{"formula": "palladium", "sg": "Fm-3m", "case": "(111) slab, d_slab = 6.7 Å", "xc": "GGA-PBE", "density of states within about 0.2 eV of the Fermi level [states/eV per atom]": 2.381}
{"formula": "L12 Pt3Zn", "xc": "GGA-PBE", "density of states within about 0.2 eV of the Fermi level [states/eV per atom]": 0.890}
{"formula": "ordered PtS0.5Se1.5", "sg": "C2/m", "case": "2D form, 2-layer", "xc": "PBE+D3(BJ)", "remark": "doubtful", "density of states within about 0.2 eV of the Fermi level [states/eV per atom]": 0.150}
{"formula": "Ti2NbCN2", "sg": "P-3m1", "xc": "GGA-PBE", "density of states within about 0.2 eV of the Fermi level [states/eV per atom]": 0.373}